## methylated amorphous SiO2 with 2.8 Si-CH3/nm² and 1.4 OH/nm² (model of SiOCH), reaction O-[C3H9Si]* + AlCl3 → O-AlCl2* + [C3H9Si]Cl at a full inhibitor layer of (dimethylamino)trimethylsilane (bound by SiMe3(NMe2) + H* → SiC3H9* + C2H7N; 0.7 per nm²), supercell area of 1.45 nm²
HSE06-D3(BJ)//r²SCAN+rVV10 results
remark: not checked against measurements; one patch of a glass that a learned potential made; the slab may have a lower form
E_TS − E(separated reactants): 0.12 eV
surface reaction barrier starting from the adsorbed state: 1.37 eV
ΔE, separated reactants → adsorbed products: -1.13 eV
net reaction energy with reactants and products at infinite separation: 0.06 eV